Simulation summary

We ran DFT-PBE on Ni5PdFeMn (space group No. 123) and found that its DOS within ~0.2 eV of E_F is 0.690 states/eV per atom, its electron spin polarization in an energy window around E_F is -45.54 % and its largest local magnetic moment (spin contribution) is 3.437 Bohr magnetons.

We ran DFT-PBE on MoN (space group No. 187) (on the lattice of NbN) and found that its DOS within ~0.2 eV of E_F is 0.622 states/eV per atom and its ⟨v_F⟩ is 5.561 10⁵ m/s.

We ran DFT-PBE on Zr2GeO3 (space group No. 187) (on the lattice of Ti2GeO3) and found that its DOS within ~0.2 eV of E_F is 0.344 states/eV per atom.

We ran TPSS on Sn2CSi (space group No. 115) (remark: doubtful) and found that its DOS within ~0.2 eV of E_F is 0.104 states/eV per atom.

We ran DFT-PBEsol on Pt3Mo2 (space group No. 164) (on the lattice of Mo2Ru3) and found that its DOS within ~0.2 eV of E_F is 1.315 states/eV per atom.

When α-WB (space group No. 141) (+1.6% biaxial strain in the (001) plane) is calculated with WC, the DOS within ~0.2 eV of E_F is 0.310 states/eV per atom.

We ran DFT-r2SCAN on InScBaSi2 (space group No. 65) (+1.2% biaxial strain in the (001) plane) and found that its DOS within ~0.2 eV of E_F is 0.441 states/eV per atom.

We ran DFT-PBE on NiLi (space group No. 221) and found that its DOS within ~0.2 eV of E_F is 0.836 states/eV per atom.